| Formula | System | Theory | Remark | Result |
|---|---|---|---|---|
| the aqueous equilibrium [Co(C3H4N2)(H2O)5]³⁺ + C3H4N2 ⇌ [Co(C3H4N2)2(H2O)4]³⁺ + H2O | ligand, in any protonation state: imidazole | LC-ωPBE-D3(BJ)/SMD//B3LYP-D4 with no outer waters | the same calculation in ωB97M-V/SMD missed its lab check; the method's mean absolute error on like measurements is 10.4 log units; a species may have a lower form | base-10 logarithm of the binding constant K at 25 °C 12.5 |
| the aqueous equilibrium [Hg(C2O4)(H2O)3] + C2O4²⁻ ⇌ [Hg(C2O4)2(H2O)2]²⁻ + H2O | ligand, in any protonation state: oxalate | ωB97M-V/C-PCM//B3LYP-D4 with no outer waters | the same calculation in ωB97M-V/SMD missed its lab check | base-10 logarithm of the binding constant K at 25 °C 14.6 |
| the aqueous equilibrium [Ru(C2H4NO2)2(H2O)2]⁺ + C2H4NO2⁻ ⇌ [Ru(C2H4NO2)3] + 2 H2O | ligand, in any protonation state: glycinate | PBE0-D3(BJ)/SMD//B3LYP-D4 with no outer waters | the same calculation in ωB97M-V/SMD missed its lab check; the method's mean absolute error on like measurements is 10.0 log units | base-10 logarithm of the binding constant K at 25 °C 20.3 |
| the aqueous equilibrium [Pt(H2O)4]²⁺ + I⁻ ⇌ [PtI(H2O)3]⁺ + H2O | - | ωB97M-V/C-PCM//B3LYP-D4 with no outer waters | the same calculation in ωB97M-V/SMD missed its lab check | base-10 logarithm of the binding constant K at 25 °C 17.5 |
| aqueous complexation of [Ce(C3H2O4)(H2O)8]⁺ by C3H2O4²⁻ yielding [Ce(C3H2O4)2(H2O)4]⁻ + 4 H2O | ligand, in any protonation state: malonate | PBE0-D3(BJ)/SMD//B3LYP-D4 with no outer waters | the same calculation in ωB97M-V/SMD missed its lab check; the method's mean absolute error on like measurements is 10.0 log units | base-10 logarithm of the binding constant K at 25 °C 12.9 |
| addition of one C9H6NO⁻ ligand to [Cu(H2O)4]⁺ in water to form neutral [Cu(C9H6NO)(H2O)] with loss of 3 H2O | ligand, in any protonation state: 8-hydroxyquinolinate | PBE0-D3(BJ)/SMD//B3LYP-D4 with no outer waters | the same calculation in ωB97M-V/SMD missed its lab check; the method's mean absolute error on like measurements is 10.0 log units | base-10 logarithm of the binding constant K at 25 °C 15.3 |
| [Rh(H2O)6]³⁺(aq) + C6H4N3⁻(aq) ⇌ [Rh(C6H5N3)(OH)(H2O)4]²⁺(aq) + H2O | ligand, in any protonation state: benzotriazole | ωB97M-V/SMD//B3LYP-D4 with no outer waters | this method missed its lab check; the method's mean absolute error on like measurements is 9.3 log units | base-10 logarithm of the binding constant K at 25 °C 23.2; standard molar Gibbs energy of reaction at 25 °C -132.5 kJ/mol |
| aqueous equilibrium [CeF(H2O)7]³⁺ + F⁻ ⇌ [CeF2(H2O)7]²⁺ | - | PBE0-D3(BJ)/SMD//B3LYP-D4 with no outer waters | the same calculation in ωB97M-V/SMD missed its lab check; the method's mean absolute error on like measurements is 10.0 log units | base-10 logarithm of the binding constant K at 25 °C 22.7 |